{"formula": "Na2TaNbO6", "sg": "R3", "xc": "LAK", "remark": "doubtful", "reciprocal of the direction-averaged inverse hole effective mass [m₀]": 3.464}